Simulation summary

Task: estimate the DFT-LDA result for Ni2Li3SbO6 in C2/m.
Answer: net spin moment 0.33 Bohr magnetons per atom

Task: estimate the DFT (PBE) result for NiMgO2 in C2/m (under biaxial strain of +0.75% in the (001) plane) (remark: doubtful).
Answer: net spin moment 0.17 Bohr magnetons per atom

Task: estimate the rVV10 result for MoVSTe3 in P3m1 (cell parameters taken from WMoSTe3).
Answer: net spin moment 0.15 Bohr magnetons per atom

Task: estimate the DFT (PBE) result for CoTiLa2S6 in Fm-3m (remark: doubtful).
Answer: net spin moment 0.08 Bohr magnetons per atom

Task: estimate the DFT (PBE) result for SnMoO4 in Cmmm.
Answer: net spin moment 0.00 Bohr magnetons per atom

Task: estimate the DFT (r2SCAN) result for a 2D sheet of WVZr2Se8 (under an in-plane biaxial strain of +3.6%) (remark: not the ground state; doubtful).
Answer: net spin moment 0.25 Bohr magnetons per atom

Task: estimate the r²SCAN+rVV10 result for Pb2TiBeCa in P4/nmm.
Answer: net spin moment 0.36 Bohr magnetons per atom

Q: What does WC give for InCe3 in Pm-3m?
A: The net spin moment is 0.49 Bohr magnetons per atom.